tetragonal La2Au4ZnGa3 (P-4m2, #115), Cd replacing Ga (Cd_Ga) (5-fold site), 1 of 12 replaced
functional: r²SCAN
remark: doubtful
energy of substitution: 0.60 eV

RuAl2 (I4/mmm), Mg substituting for Ru, 1 in 9
functional: OFR2
energy of substitution: 2.71 eV

rhombohedral Ga3Al4P2As5 (R3m, #160), Te replacing As (Te_As) (site 1 of 5), 1 of 15 replaced
functional: AM05
remark: doubtful: it includes the strain energy of another functional's geometry
energy of substitution: 1.08 eV

monoclinic NbVMo3 (C2/c, #15), Ti replacing Mo (Ti_Mo) (next to 7 Mo, 6 Nb and 1 V), 1 of 18 replaced
functional: SOGGA
remark: doubtful: it includes the strain energy of another functional's geometry
energy of substitution: 0.04 eV